[r2SCAN on HSE06 geometries] monoclinic ZrO2, scandium on the zirconium site, charge +1, spin 1, about C1 symmetry, nucleus: Zr with 7 O at 2.06 to 2.25 Å, 2.19 Å from the atom with the most spin (remark: a lower, rearranged state exists): e²qQ/h (⁹¹Zr) = -23.6 MHz, atomic spin population (Voronoi partitioning) = -0.014 electrons
[r2SCAN on HSE06 geometries] ZrSiO4 in I41/amd, La on Zr's site next to La on Zr's site, charge +2, spin 2, about C2 symmetry, nucleus: Zr with 8 O at 2.05 to 2.30 Å, 2.11 Å from the atom with the most spin, mean of 2 alike (remark: the defect's images may have set the spin's place): e²qQ/h (⁹¹Zr) = 21.8 MHz, atomic spin population (Voronoi partitioning) = -0.015 electrons
[DD-PBE0 on HSE06 geometries] HfZrO4 in Pc, vacancy–silicon complex (V_O–Si_Hf), polar orthorhombic phase, Hf and Zr in alternate (001) planes, charge +1, spin 1/2, on the O site with 2 Hf and 2 Zr at a mean 2.19 Å, about C1 symmetry, nucleus: Zr with 6 O at 2.04 to 2.26 Å, 3.49 Å from the atom with the most spin (remark: not checked against measurements; this charge is never the stable one): e²qQ/h (⁹¹Zr) = -53.1 MHz